Crystal, Symmetry, Functional, Remark, Energy of mixing from BeCu2GeTe4 and BeAg2GeTe4 in the I-42m structure [meV/atom]
BeCuAgGeTe4, No. 82, rVV10, doubtful: it includes the strain energy of another functional's geometry, 4.061